Computed values

Formula, Case, Theory, Remark, "Core-level Se 3d5/2 binding energy (from the vacuum level of the adsorbate-free surface, calibrated to one measured line) [eV]"
"HfO2(-111) (monoclinic, hydroxylated, 2.3 terminal OH nm⁻² + 2.3 bridging OH nm⁻²)", "Se atom (bonded to 2 H, and to Hf of the surface) of intact adsorbed H2Se, surface concentration Γ = 0.76 nm⁻²", PBEsol ΔSCF on r2SCAN+rVV10 geometries, "its lab check passed, but had no case like this; its calibration, in a metal, may not carry over; at best metastable, as a reacted form is lower", 61.22